La4GePSe2 in P2/m | r2SCAN+rVV10 | reflectance dip wavelength: 580 nm | reflectance R(λ_dip): 25 %
La2MgCoZn in P4/mmm | r2SCAN meta-GGA | abs(CQ) for Mg: 8.94 MHz | highest Mg NQR frequency: 2.68 MHz | Vzz(Co): -14.1 ×10²¹ V/m² | EFG asymmetry parameter η at the Co site: 0.00 | abs(CQ) for Co: 144 MHz | highest Co NQR frequency: 30.8 MHz